First-principles data

Within SevenNet-0 (machine-learned potential), WP4 [C2/c, #15] (remark: without LO-TO splitting) is found to have an ω_max(Γ) of 420 cm⁻¹.
Within PET-OMat-S (machine-learned potential), La2LiAuIn4 [Amm2] (remark: without LO-TO splitting) is found to have an ω_max(Γ) of 344 cm⁻¹.
Within PET-OMAD-S (machine-learned potential), beta′-CuZn (under biaxial strain of +1.5% in the (111) plane, other dimensions fixed) (remark: without LO-TO splitting) is found to have an ω_max(Γ) of 201 cm⁻¹.
LiHg2GaSe4 [I-4, #82] was studied in WC (remark: without LO-TO splitting), where its ω_max(Γ) equals 381 cm⁻¹.
HfOS [P213] (-1.5% uniaxial strain along [001]) was studied in r2SCAN meta-GGA (remark: without LO-TO splitting), where its ω_max(Γ) equals 606 cm⁻¹.
Within PET-MAD-S 1.6 (machine-learned potential), Pb2GeTe3 [Immm, #71] (remark: without LO-TO splitting) is found to have an ω_max(Γ) of 110 cm⁻¹.
Ni2F5 [C2/c, #15] was studied in PET-OMat-S (machine-learned potential) (remark: without LO-TO splitting), where its ω_max(Γ) equals 480 cm⁻¹.
Ca2ScFe3O8 [Cm] was studied in MACE-MPA-0 (machine-learned potential) (remark: without LO-TO splitting), where its ω_max(Γ) equals 574 cm⁻¹.
Within rVV10, C34H28N4 [C2/m, #12] (remark: without LO-TO splitting) is found to have an ω_max(Γ) of 3147 cm⁻¹.
C8H8Fe2N8O4S2 [P-1, #2] was studied in PET-OMat-S+D3(BJ) (machine-learned potential) (remark: doubtful: a label or description may not fit the structure that was computed; without LO-TO splitting), where its ω_max(Γ) equals 3218 cm⁻¹.
ScNi2 [Fd-3m, #227] was studied in DFT (PBEsol) (remark: without LO-TO splitting), where its ω_max(Γ) equals 339 cm⁻¹.
PdNi2Al [P4/mmm, #123] was studied in PET-OMat-S (machine-learned potential) (remark: without LO-TO splitting), where its ω_max(Γ) equals 303 cm⁻¹.
Within PET-OMat-S (machine-learned potential), CdHgSSe [R3m, #160] (remark: without LO-TO splitting) is found to have an ω_max(Γ) of 256 cm⁻¹.
Within SevenNet-l3i5 (machine-learned potential), Mg6GaAl [P4/mmm] (remark: without LO-TO splitting) is found to have an ω_max(Γ) of 222 cm⁻¹.
In3NbO7 [C222_1, #20] was studied in MACE-MPA-0 (machine-learned potential) (remark: without LO-TO splitting), where its ω_max(Γ) equals 907 cm⁻¹.
Na5PO4Te [P4/nmm] was studied in BEEF-vdW (remark: without LO-TO splitting), where its ω_max(Γ) equals 994 cm⁻¹.